We ran r2SCAN on HSE06 geometries on an Ag(Ga) center in zincblende GaAs (F4̄3m) (charge -1, spin 1/2, about C1 symmetry, nucleus: As with 3 Ga at 2.40 to 2.43 Å and 1 Ag at 2.51 Å, 4.09 Å from the atom with the most spin) (remark: sensitive to the k-mesh) and found that its ⁷⁵As nuclear quadrupole coupling constant is -77.9 MHz and its net unpaired spin inside the atomic Voronoi polyhedron is 0.053 electrons. When the Sn atom at the [11̄00]-axis symmetric tilt grain boundary on the (112̄3) plane of hcp Ru (substituting for Ru 2.0 Å from the boundary plane, one solute atom per 0.83 nm²) is calculated with DFT-r2SCAN (remark: this method missed its lab check), the segregation energy ΔE_seg from a bulk Ru substitutional site (negative if bound) is -0.26 eV. When an O atom (neighbours Zn at 1.82 Å (which has 3 O), Zn at 1.98 Å (4 O), Zn at 2.03 Å (4 O), Zn at 2.03 Å (4 O); 3.03 Å from the defect) at an O vacancy (charge +2; the missing O was bonded to 5 Zn; nearest metals Zn at 2.3 Å, Zn at 2.3 Å, Zn at 2.4 Å, Zn at 2.6 Å and Zn at 2.7 Å) in amorphous Ga-Zn oxide (Ga:Zn = 1:5) is calculated with HSE06 ΔSCF on r2SCAN geometries (remark: not checked against measurements; a learned potential made the glass; includes a lasting rearrangement of the glass; without the cell's charged background, about 0.2 eV higher per unit of positive charge), the O 1s XPS binding energy shift vs. the mean over O atoms in the defect-free film is 0.80 eV. When a C atom (bonded to 2 H and 2 C; one of 2 alike) of intact adsorbed BuOH on Mo(110), with half a layer of O in threefold hollows (2×1) (coverage 0.89 per nm²) is calculated with RPBE ΔSCF on r2SCAN+rVV10 geometries (remark: not checked against measurements; the hole is probably overscreened in this small cell), the core-level C 1s binding-energy shift (relative to C bonded to 2 H and 2 C in gaseous BuOH, a mean over 2 such atoms, after adding the adsorbate-free surface's work function) is -0.22 eV. We ran r2SCAN ΔSCF on the (Be(In)–Si(In)) defect complex in ZB InP (charge 0, atom: P with 1 Si at 2.31 Å, 1 Be at 2.37 Å and 2 In at 2.62 Å, 2.3 Å from the defect) (remark: such values missed their lab check, which had only other elements; one k-point can split like atoms by about 0.3 eV) and found that its change in phosphorus 2p binding energy from its perfect-crystal value is 0.34 eV, its initial-state term of ΔEB(P 2p) (defective minus perfect crystal) is 0.27 eV and its ΔEB(P 2p) due to final-state effects (vs. the pristine host) is 0.07 eV. We ran rev-vdW-DF2//r2SCAN+rVV10 on the ligand transfer F* + TiCl4 → Cl* + TiFCl3, which hands Cl to a top Ga atom (originally bonded to 3 N and 3 F) on GaN(0001), with three F for every four top Ga atoms (1.40 nm² cell) (remark: r2SCAN+rVV10 missed its lab check on barriers; a higher saddle may lie on the way; a lower path may exist; other bonds change too; the polar slab has an unscreened field; the saddle may be that of another motion) and found that its activation energy Ea, referenced to the adsorbed state is 0.41 eV, its TS energy relative to separated reactants is -1.61 eV and its reverse activation barrier relative to the adsorbed products is 0.08 eV. When SrO-ended tetragonal SrTiO₃(001) after HCl adsorption at 5.0 per nm² on the bare surface (1.21 nm² cell) is calculated with r2SCAN+rVV10 (remark: a rebuilt layer, which a real surface needn't reach; from a provisional projection), the initial mean ICOHP of intact Sr–O backbonds, surface Sr later bonded to 1 added Cl is -0.63 eV and the avg. ICOHP (Sr–O back bonds, intact), after modification, surface Sr bound to 1 added Cl is -0.60 eV. We ran DD-PBE0 on Cl_O in amorphous In-Ga-Zn-O (In:Ga:Zn = 4:1:1) (at an O site originally bonded to Ga at 2.00 Å, Zn at 2.07 Å, In at 2.27 Å, In at 2.30 Å) (remark: a learned potential made the glass; not checked against measurements; one site in one model) and found that its energy of reaction of ½Cl₂ with the oxygen vacancy of charge +2 to give a filled site of charge +1 (Fermi level at the bottom of the conduction band, negative if energetically favourable) is -1.49 eV. When Zn₀.₆₇Mg₀.₃₃O with 4.17% cation-site Ce doping compensated by 4.17% cation-site vacancies in the layered-hexagonal (h-BN-type) phase, layers held planar (stress-free, one quasi-random Zn28Mg16Ce2O48 cell) is calculated with DFT-r2SCAN (remark: not checked against measurements), the energy relative to the wurtzite phase is 35.6 meV per formula unit. We ran r2SCAN+rVV10 on the reaction Ti-O + CH3OH → Ti-OCH3 + H-O of one molecule with one Ti-O bond in amorphous TiO2 (at one 1.93 Å bond picked for a low product, with the attacked Ti bonded to 5 O, and the leaving O to 2 Ti at an angle of 155° to the bond, in the product) (remark: a learned potential made the glass; other bonds change too; the attacked bond doesn't fully break) and found that its atoms-in-molecules (AIM) charge on the Ti undergoing attack is 2.34 e, its Bader charge of the leaving oxygen is -1.27 e, its net Bader charge on the reacting molecule's O is -1.16 e and its net atomic charge of the transferred H from Bader analysis is 0.66 e. When an In atom (bonded to 5 O; 3.28 Å from the defect) at an O vacancy (charge +2; the missing O was bonded to 2 In, 1 Ga and 1 Zn; nearest metals Ga at 1.6 Å, Zn at 1.9 Å, In at 2.5 Å, In at 2.7 Å and In at 3.3 Å) in amorphous InGaZnO_x (In/Ga/Zn molar ratio 2/1/2) is calculated with HSE06 on r2SCAN geometries (remark: such values missed their lab check, which had only other elements; a learned potential made the glass; includes a lasting rearrangement of the glass), the ¹¹⁵In nuclear quadrupole coupling constant (C_Q) is 112 MHz. When an In atom (bonded to 5 O at 2.05 to 2.33 Å) in amorphous In-Ga-Zn oxide (In:Ga:Zn = 3:2:1) (defect-free, quenched sample 5) is calculated with r2SCAN with semicore states (remark: such values missed their lab check, which had only other elements; a learned potential made the glass), the ¹¹⁵In nuclear quadrupole coupling constant (C_Q) is -337 MHz. We ran ωB97M-V/SMD//B3LYP-D4 on the aqueous oxidation of the Si-C bond of Si(OH)₂F-CH₃ (a cluster model of a low-k organosilicate) by peracetic acid (3 further explicit waters, etchant at 1 mol/L, multistep oxidation) (remark: this method missed its lab check; probably too high, as this functional overestimates saddles with a long O-O bond) and found that its ΔE(TS2) relative to separated reactants, C-O formation with Si-C and O-O cleavage is 84.3 kJ mol⁻¹. When an O atom (neighbours Ga at 1.85 Å (which has 4 O), Ga at 1.92 Å (4 O), Ga at 2.01 Å (5 O), Zn at 2.22 Å (4 O); 2.58 Å from the defect) at an O vacancy (charge +2; the missing O was bonded to 1 Ga and 3 Zn; nearest metals Ga at 2.1 Å, Zn at 2.2 Å, Zn at 2.2 Å, Zn at 2.2 Å and Ga at 3.0 Å) in amorphous oxide of Ga and Zn in the atomic ratio 1:1 (1 eV broadening, energy scale calibrated to ZnO's measured peak) is calculated with r2SCAN with half a core hole (remark: such values missed their lab check; a learned potential made the glass; includes a lasting rearrangement of the glass), the O K-edge XANES onset energy at σ = 0.25 Mb is 533.25 eV, the O K-edge XAS centroid (528–548 eV) is 539.37 eV, the O K-edge XAS peak position (1st of 2 peaks) is 535.4 eV and the hν at the 2nd of 2 O K-edge absorption maxima is 538.8 eV. When the band of the symmetric Hf-Cl stretch of Cl bonded to Hf (one mode per cell) at the reacting site after the step O-H* + HfCl4 → O-HfCl3* + HCl on Si₀.₅Ge₀.₅(100) with each dimer bearing OH at its Si end and H at its Ge end, on alternating sides from dimer to dimer along the row (1.2 nm² cell) is calculated with DFT-PBEsol (remark: not checked against measurements; one random arrangement of the alloy; the product may have lower forms; rough, from few k-points), the infrared band strength per cell, summed over the two in-plane axes is 57 km/mol. When a Ga vacancy near the interface between SiO₂ and GaN(11̄00) (3.4 Å into the GaN from interface 2, at a site bonded to 4 N) is calculated with HISS (remark: one site in one model; the same calculation in HSE06 missed its lab check), the Et − Ev (0/-1), GaN is 1.83 eV, the Et − Ev (-1/-2), GaN is 2.31 eV and the Et − Ev (-2/-3), GaN is 3.09 eV.